First-principles data

Task: estimate the r2SCAN+rVV10 result for triclinic C$_4$H$_6$CoN$_{14}$ (P$\bar{1}$, No. 2).
Answer: 3d orbital population per Co atom (occupied states) 7.3, DOS-weighted average of E − E$_{VBM}$ over occupied Co 3d states -1.95 eV, 2p orbital population per C atom (occupied states) 2.5, DOS-weighted average of E − E$_{VBM}$ over occupied C 2p states -6.85 eV, 2p orbital population per N atom (occupied states) 3.0 and DOS-weighted average of E − E$_{VBM}$ over occupied N 2p states -5.35 eV

Task: estimate the r2SCAN result for Y2NiGa2 (C2/m).
Answer: 4p orbital population per Ga atom (occupied states) 2.5 and DOS-weighted average of E − E$_F$ over occupied Ga 4p states -1.95 eV